At the r2SCAN meta-GGA level, B₃N₂P (P3m1) shows a frequency of the lowest Γ-point optical mode (negative values denote imaginary frequencies) of 265.1 cm-1.
According to DFT-LDA, SnGeBi2Se5 (R3m) has a frequency of the lowest Γ-point optical mode (negative values denote imaginary frequencies) of 27.51 cm-1.